r²SCAN+rVV10 gives MgVO3 (Cmcm, No. 63) a formation energy of -2.83 eV/atom.
r²SCAN+U predicts that Pr2CoTiO6 (P21/c) has a formation energy of -3.18 eV/atom.
DFT (r2SCAN) gives Y12Fe2Cu2Ag3 (Immm, No. 71) a formation energy of -0.08 eV/atom.
DFT (PBE) predicts that LiSrTe2 (P4/nmm) has a formation energy of -1.19 eV/atom.
DFT (r2SCAN) predicts that BaGaSnBi (I4/mmm, No. 139) has a formation energy of -0.53 eV/atom.
r²SCAN+rVV10 gives La2Eu2C2Cl5 (Immm, No. 71) a formation energy of -2.01 eV/atom.
r²SCAN+rVV10 predicts that AgTe2I (C2) has a formation energy of -0.07 eV/atom.
r²SCAN+U gives CdFeF4 (P21/c, No. 14) a formation energy of -2.49 eV/atom.